Q: What does DFT-r2SCAN give for Ca5MnP4 in Cm (remark: not the ground state)?
A: The net magnetization is 0.50 μB per atom.

Task: estimate the rev-vdW-DF2 result for H$_{6}$LiMnTl$_{2}$ in #164.
Answer: net magnetization 0.20 μB per atom

Q: What does DFT-HSE06 give for AgCrTe$_{2}$(11$\bar{2}$0) surface in #166 (t$_{film}$ = 7.9 Å)?
A: The net magnetization is 0.75 μB per atom.

Q: What does HISS give for Hf$_{4}$MnRh$_{3}$(110) surface in #123 (t$_{film}$ = 4.5 Å)?
A: The net magnetization is 0.32 μB per atom.

Task: estimate the DFT (LDA) result for Al$_{5}$Co in #164.
Answer: net magnetization 0.10 μB per atom

Q: What does DFT-HSE06 give for GeMn$_{2}$Rh$_{3}$ in #164?
A: The net magnetization is 1.57 μB per atom.

Task: estimate the r²SCAN+rVV10 result for Ca$_{2}$MnO$_{4}$ in #55.
Answer: net magnetization 0.43 μB per atom

Task: estimate the HSE12s result for rutile O$_{2}$V(110) surface (t$_{film}$ = 6.4 Å).
Answer: net magnetization 0.33 μB per atom

Q: What does DFT-PBEsol give for the (110) surface of RuCoNi in I4mm (10.8 Å film) (remark: doubtful)?
A: The net magnetization is 0.47 μB per atom.

Q: What does DFT-PBEsol give for CoFe$_{4}$Ir$_{7}$ in #65 (remark: not the ground state)?
A: The net magnetization is 0.63 μB per atom.

Task: estimate the DFT-PBEsol result for Rb2NiCl5 in I4mm.
Answer: net magnetization 0.12 μB per atom

Task: estimate the TM result for NbNiSi$_{2}$(100) surface in #129 (t$_{film}$ = 3.5 Å).
Answer: net magnetization 0.00 μB per atom